HSE06-D3//r2SCAN+rVV10 run on AlEt3 adsorbed on dried amorphous SiO2, with strained, exposed Si and 1.4 free OH per nm², coverage 0.69 per nm², reacted: split into AlC4H10 (on O) and C2H5 (on Si), 1 Al-C bond opened (remark: the same calculation in r2SCAN+rVV10 missed its lab check; one small patch, and a learned potential made the glass; counts from the monomer, though the vapour can be largely dimers; the surface is metastable, as it has a lower form; other products may be lower) finished: reactive adsorption energy from the gas (negative if exothermic) = -4.15 eV
HSE06-D3//r2SCAN+rVV10 run on adsorbed XeF2 on fluorinated monoclinic-phase HfO2(001) with a bridging F density of 7.6 nm⁻², coverage 0.95 per nm², reacted: split into Xe (unbound) and 2 × F (on Hf), 2 Xe-F bonds opened (remark: not checked against measurements; one of several forms of this termination; the surface is metastable, as it has a lower form; other products may be lower) finished: reactive adsorption energy from the gas (negative if exothermic) = -1.37 eV